Simulation summary

Within rev-vdW-DF2, an ultrathin sheet of VTe₃ (P2₁/m, No. 11) (thickness of 2 layers) is found to have a density of electronic states g(E) within roughly 0.2 eV on either side of the Fermi level of 0.633 states/eV per atom, a DOS spin polarization near E_F of 29.16 % and a maximum spin magnetic moment on a single atom of 0.619 Bohr magnetons.

Within DFT (PBEsol), KCrS₂ (101̄0) (P3̄m1, No. 164) (slab thickness = 9.3 Å) is found to have an electron affinity of 3.5 eV.